## amorphous SiO2 surface with an OH density of 4.1 nm⁻², reaction C5H9O2* + H* → tBuCOOH at a full inhibitor layer of pivalic acid (bound by tBuCOOH + OH* → C5H9O2* + H2O; 2.8 per nm²), supercell area of 1.45 nm²
transition-state theory on r2SCAN+rVV10 results
remark: this method missed its lab check on layers' densities and losses; an approximate top, which may be no true saddle; an unconfirmed saddle; one patch of a glass that a learned potential made; the loss may only thin the layer; the saddle covers only part of the step; the slab has a lower form; with estimated vibrations
log10 of the net rate per site in s⁻¹, ignoring competing reactions (150 °C): -5.2
log10 of the net rate per site in s⁻¹, ignoring competing reactions (250 °C): -0.7
log10 of the net rate per site in s⁻¹, ignoring competing reactions (350 °C): 2.2
log10 of the net rate per site in s⁻¹, ignoring competing reactions (450 °C): 4.2

## amorphous HfO2 surface with an OH density of 6.7 nm⁻², reaction [C5H7O2]* + HfI4 → I* + [C5H7O2]HfI3* at a full inhibitor layer of acetylacetone (enol) (bound by Hacac + OH* → C5H7O2* + H2O; 3.3 per nm²), less one molecule per cell,, 1.19 nm² periodic slab, gas held at 10 Pa
transition-state theory on r2SCAN+rVV10 results
remark: not checked against measurements; from a constrained structure, not a true saddle; one patch of a glass that a learned potential made; the constraint may raise the top; the product can fall back, so it assumes a further step that takes 1 s; with estimated vibrations
log10 of the net rate per site in s⁻¹, ignoring competing reactions (150 °C): -16.7
log10 of the net rate per site in s⁻¹, ignoring competing reactions (250 °C): -14.7
log10 of the net rate per site in s⁻¹, ignoring competing reactions (350 °C): -14.7

## bare Ru(0001) slab, reaction HfCp(NMe2)3 → C11H22HfN3* + H* (by C-H scission; HfCp(NMe2)3 = (cyclopentadienyl)tris(dimethylamido)hafnium) at a full inhibitor layer of trimethylamine (bound by NMe3 → C3H8N* + ½ H2; 3.2 per nm²), 1.57 nm² periodic slab, gas held at 10 Pa
transition-state theory on rev-vdW-DF2//r2SCAN+rVV10 results
remark: not checked against measurements; an unconfirmed saddle; assumes that the H is carried off; the inhibitors move aside, over an unknown barrier; with estimated vibrations
log10 of the net rate per site in s⁻¹, ignoring competing reactions (150 °C): -15.1
log10 of the net rate per site in s⁻¹, ignoring competing reactions (250 °C): -13.6
log10 of the net rate per site in s⁻¹, ignoring competing reactions (350 °C): -12.5

## amorphous Si3N4 film surface with NH2 and NH site densities of 4.3 and 4.3 nm⁻², respectively, reaction MoF6 → MoF5* + F* at a full inhibitor layer of acetic acid (bound by AcOH + NH2* → C2H3O2* + NH3; 4.3 per nm²), 1.16 nm² periodic slab, gas held at 10 Pa
transition-state theory on optB88-vdW//r2SCAN+rVV10 results
remark: not checked against measurements; from a constrained structure, not a true saddle; its edge-sharing tetrahedra may be unusually reactive; one patch of a glass that a learned potential made; the product can fall back, so it assumes a further step that takes 1 s; the slab has a lower form; with estimated vibrations
log10 of the net rate per site in s⁻¹, ignoring competing reactions (250 °C): -4.0
log10 of the net rate per site in s⁻¹, ignoring competing reactions (400 °C): -6.2
log10 of the net rate per site in s⁻¹, ignoring competing reactions (550 °C): -7.5

## m-ZrO2(-111) hydroxylated with 4.5 bridging OH nm⁻², reaction [C4H9S]* + MoCl5 → Cl* + [C4H9S]MoCl4 at a full inhibitor layer of butanethiol (bound by BuSH + OH* → C4H9S* + H2O; 3.0 per nm²), less one molecule per cell,, 1.33 nm² periodic slab, gas held at 10 Pa
transition-state theory on r2SCAN+rVV10 results
remark: not checked against measurements; in the adsorbed product the ligand only bridges to the surface; no saddle was found; the products lie above the transition state; with estimated vibrations
log10 of the net rate per site in s⁻¹, ignoring competing reactions (250 °C): 2.0
log10 of the net rate per site in s⁻¹, ignoring competing reactions (400 °C): 4.1
log10 of the net rate per site in s⁻¹, ignoring competing reactions (550 °C): 4.0

## amorphous Al2O3 surface with an OH density of 7.2 nm⁻², reaction O-H* + AlMe2(OiPr) → O-AlMe2* + iPrOH (AlMe2(OiPr) = isopropoxodimethylaluminium) at a full inhibitor layer of acetylacetone (enol) (bound by Hacac + OH* → C5H7O2* + H2O; 3.6 per nm²), 1.11 nm² periodic slab, gas held at 10 Pa
transition-state theory on HSE06-D3(BJ)//r2SCAN+rVV10 results
remark: not checked against measurements; one patch of a glass that a learned potential made; the slab has a lower form; with estimated vibrations
log10 of the net rate per site in s⁻¹, ignoring competing reactions (150 °C): -13.6
log10 of the net rate per site in s⁻¹, ignoring competing reactions (250 °C): -10.6
log10 of the net rate per site in s⁻¹, ignoring competing reactions (350 °C): -9.3

## bare W(110), reaction [C5H13O2Si]* + Hf(OtBu)4 → OtBu* + [C5H13O2Si]Hf(OtBu)3* (Hf(OtBu)4 = tetrakis(tert-butoxo)hafnium) at a full inhibitor layer of trimethoxy(propyl)silane (bound by Si(nPr)(OMe)3 → SiC5H13O2* + CH2O* + ½ H2; 2.0 per nm²), 1.48 nm² cell, gas at 10 Pa
transition-state theory on r2SCAN+rVV10 results
remark: not checked against measurements; from a constrained structure, not a true saddle; the final products' energy is unknown; with estimated vibrations
log10 of the net rate per site in s⁻¹, ignoring competing reactions (150 °C): -58.6
log10 of the net rate per site in s⁻¹, ignoring competing reactions (250 °C): -48.8
log10 of the net rate per site in s⁻¹, ignoring competing reactions (350 °C): -42.1

## bare TiN(100), reaction [C2H5O]* + MoO2Cl2 → Cl* + [C2H5O]MoO2Cl at a full inhibitor layer of ethanol (bound by EtOH → C2H5O* + ½ H2; 6.7 per nm²), 1.78 nm² cell, gas at 10 Pa
transition-state theory on optB88-vdW//r2SCAN+rVV10 results
remark: not checked against measurements; its electronic state is in doubt; the adsorbed precursor is ionized, so this holds only at about one per cell; with estimated vibrations
log10 of the net rate per site in s⁻¹, ignoring competing reactions (250 °C): -12.3
log10 of the net rate per site in s⁻¹, ignoring competing reactions (400 °C): -10.0
log10 of the net rate per site in s⁻¹, ignoring competing reactions (550 °C): -8.5

## bare Cu(111) slab, reaction HCOOH → CHO2* + H* (by C-H scission), 0.88 nm² periodic slab, gas held at 10 Pa
transition-state theory on r2SCAN+rVV10 results
remark: this method missed its lab check on sticking probabilities; assumes that the H is carried off; with estimated vibrations
log10 of the net rate per site in s⁻¹, ignoring competing reactions (150 °C): -3.2
log10 of the net rate per site in s⁻¹, ignoring competing reactions (250 °C): -2.3
log10 of the net rate per site in s⁻¹, ignoring competing reactions (350 °C): -1.7
log10 of the net rate per site in s⁻¹, ignoring competing reactions (450 °C): -1.3

## amorphous WO3 with 4.1 OH per nm² (a model of tungsten's native oxide), reaction O-[C5H13O2Si]* + Ru(EtCp)2 → O-Ru(EtCp)* + [C5H13O2Si]EtCp (Ru(EtCp)2 = bis(ethylcyclopentadienyl)ruthenium) at a full inhibitor layer of trimethoxy(propyl)silane (bound by Si(nPr)(OMe)3 + H* → SiC5H13O2* + CH4O; 2.0 per nm²), 1.46 nm² cell, gas at 10 Pa
transition-state theory on optB88-vdW//r2SCAN+rVV10 results
remark: not checked against measurements; a structure isn't fully relaxed; from a constrained structure, not a true saddle; one patch of a glass that a learned potential made; the final products' energy is unknown; with estimated vibrations
log10 of the net rate per site in s⁻¹, ignoring competing reactions (150 °C): -59.0
log10 of the net rate per site in s⁻¹, ignoring competing reactions (250 °C): -47.9
log10 of the net rate per site in s⁻¹, ignoring competing reactions (350 °C): -40.4